* MgCdS2 (Pna21), (100) surface, 10.6 Å film: HSEsol calculated band-gap energy 3.21 eV
* MoV2Nb8 (100) (C2/m), 15.1 Å thick film: HSEsol calculated band-gap energy 0.00 eV
* La2WO6 (Pmn21), (010) surface, 8.8 Å film: HISS+SOC calculated band-gap energy 5.35 eV
* TiZr2Al4O12 (R-3): AM05 calculated band-gap energy 3.04 eV